Simulation summary

r2SCAN meta-GGA run on LuBiH2O2S2 [Pm], on the lattice of YLuH2O2S2 (remark: doubtful) finished: direction-averaged hole mass m_h (harmonic mean) = 0.280 mₑ
rVV10 run on C20H18N4 [P-1] finished: calculated minimum direct energy gap = 1.810 eV
Stillinger-Weber (force field) run on ordered Hg0.25Zn0.75Se [P-4m2] finished: bulk modulus B_0 = 61 GPa
WC run on Ti2CrAg [P4/mmm] (remark: doubtful: it includes the strain energy of another functional's geometry) finished: E_form = -0.04 eV/atom